We ran PBEsol ΔSCF on r2SCAN geometries on the N-Ge pair (N_O–Ge_Si) in low quartz (SiO2) (charge -1, atom: N with 1 Si at 1.63 Å and 1 Ge at 1.72 Å, part of the defect) (remark: such values missed their lab check) and found that its N 1s binding energy minus that of nitrogen substituting for oxygen in charge state -1 is 0.54 eV. When an N atom (in C6H23HfN6Ti; bonded to 2 C and Ti; one of 3 alike) of the adsorbed product of the step Hf-N-H* + Ti(NMe2)4 → Hf-N-Ti(NMe2)3* + HNMe2 (earlier: HfCl4 binds at N-H and loses Cl as HCl, then NH3 replaces the grafted group's Cl with NH2, releasing HCl (three times)) on β-Si3N4(0001) surface with 6.0 NH2 and 6.0 NH groups per nm² (surface coverage 0.67 nm⁻²) is calculated with PBEsol ΔSCF on r2SCAN+rVV10 geometries (remark: not checked against measurements; the product may have lower forms), the N 1s core-level shift (CLS) referenced to N bonded to 2 C and Ti in a free Ti(NMe2)4 molecule is -1.83 eV.